DFT results

HSE06 predicts that tetragonal double perovskite WZnSr2O6 has a calculated band gap of 4.61 eV.
r²SCAN predicts that the Ba-Pt-Ga compound BaPt2Ga in P6_3/mmc has a net moment of 0.00 μB per atom.